DFT results

Co2PdSn4Se12 (space group C2/m); r2SCAN+rVV10; energy of formation -0.30 eV per atom
monoclinic NpCo2Rb2S4 (space group C2/m, no. 12); r²SCAN; energy of formation -1.26 eV per atom
monoclinic C6H18O8P2Zn (space group C2/c, no. 15); r2SCAN+rVV10; energy of formation -0.86 eV per atom
monoclinic InZnYTe3 (space group P21/m, no. 11); r2SCAN+rVV10; energy of formation -0.90 eV per atom
monoclinic C8H6Br2HgN4 (space group P21/c, no. 14); r2SCAN+rVV10; energy of formation -0.01 eV per atom
orthorhombic AuMg2Y (space group Cmcm, no. 63); r²SCAN; energy of formation -0.55 eV per atom
tetragonal RuMnSr4O8 (space group P4/mmm, no. 123); r2SCAN+U; energy of formation -2.59 eV per atom
tetragonal BiGa2Ba5 (space group I4/mcm, no. 140); r²SCAN; energy of formation -0.64 eV per atom